DFT results

Task: estimate the r2SCAN meta-GGA result for interstitial N at a high-Σ asymmetric grain boundary in bcc Mo (Σ75, (3 4̄ 0)/(2 1̄1 10), 52.2°) (147 sites prescreened with a machine-learned potential, this one at rank 104 from the most stable, 0.67 solute atoms per square nanometre).
Answer: nearest-neighbor N-Mo distance (shortest) 1.96 angstrom, Bader partial charge on the N solute -1.54 e and Voronoi atomic volume at the nitrogen solute 9.4 Å³